Within PBE+D3(BJ), trigonal ordered In0.25Ga0.75Te (space group P3m1, trigonal) (-2% strain applied along the [1-100] axis) is found to have a cell length a of 4.082 Å, a lattice parameter c of 16.87 Å, a mass per unit volume of 5.620 g/cm^3, an average nearest-neighbor distance ⟨dNN⟩ of 2.620 Å, a minimum first-shell coordination distance d_min of In of 2.612 Å and a first-shell In bond distance (max.) of 2.815 Å. trigonal ordered Mg0.5Zn0.5Se (space group P3m1, trigonal) was studied in DFT-PBEsol, where its enthalpy of formation equals -0.9 eV per atom. A sheet of Ge2SeTe (+6% biaxial strain in its plane) was studied in HSE06@PBE, where its calculated Eg (direct) equals 1.433 eV. Within DFT-PBE, tetragonal ordered Zr0.5Ti0.5O2 (space group I-4m2, tetragonal) (+1% biaxial strain parallel to (001)) is found to have a cell length a of 3.958 Å, a lattice parameter c of 10.13 Å, a mass per unit volume of 4.248 g/cm^3, an average nearest-neighbor distance ⟨dNN⟩ of 2.002 Å, a minimum first-shell coordination distance d_min of Zr of 2.056 Å and a first-shell Zr bond distance (max.) of 2.174 Å. As measured, unstrained Zr0.5Ti0.5O2 (orthorhombic, Pbcn) has a density of 5.15 g/cm³ (theoretical density from unit cell). Within HSE06@PBE, orthorhombic HfGeO4 (space group Cmmm, orthorhombic) (constrained to the HfSnO4 lattice) is found to have a calculated E_gap of 2.2 eV. orthorhombic Al6TaTi (space group Cmmm, orthorhombic) (-1.5% biaxial strain parallel to (010)) was studied in DFT-PBE, where its atomic volume equals 16 Å^3/atom. Within MACE-MPA-0 (machine-learned potential), cubic CaB6 (space group Pm-3m, cubic) is found to have a lowest optical phonon frequency at Γ (imaginary shown as negative) of 90.04 cm⁻¹. Within MACE-MPA-0 (machine-learned potential), hexagonal Sn3CuIn2 (space group P63/mmc, hexagonal) is found to have a second-order elastic constant C44 of 13.82 GPa, a Poisson's ratio (Voigt–Reuss–Hill average) of 0.381, an isotropic aggregate VP of 2.898 km/s, an aggregate shear-wave velocity VS of 1.270 km/s and a Debye temperature ΘD from the average sound velocity of 143.6 K. Within DFT-PBEsol, orthorhombic TiNb2HfO8 (space group Pmm2, orthorhombic) is found to have a calculated E_gap of 0.0 eV. orthorhombic AlIn2N3 (space group Immm, orthorhombic) (constrained to the Sc2AlN3 lattice) was studied in DFT (LDA), where its directionally averaged hole effective mass (harmonic mean) equals 0.517 m0. Ge2SnSiO8 (space group P1) (-2.25% biaxial strain in the (001) plane, other dimensions held) was studied in DFT (LDA), where its calculated E_gap equals 3.3 eV. tetragonal TaTiBa2O6 (space group P4/mmm, tetragonal) (+2.4% strain applied along the [001] axis) was studied in TPSS, where its calculated E_gap equals 0.0 eV. monoclinic Sn2NiPdAg4 (space group Pm, monoclinic) was studied in SevenNet-0 (machine-learned potential), where its atomic volume equals 18 Å^3/atom. Within DFT-PBE, a two-dimensional crystal of ordered Zr0.5Ti0.5Se2 is found to have a workfunction of 5.3 eV. monoclinic AlInO3 (space group C2/m, monoclinic) was studied in DFT-PBEsol, where its atomic volume equals 11 Å^3/atom. α′-Ag3In (space group Pm-3m) (at 15 GPa) was studied in SCAN (remark: doubtful), where its electronic DOS in a window of about ±0.2 eV centered on the Fermi energy equals 0.248 states/eV per atom.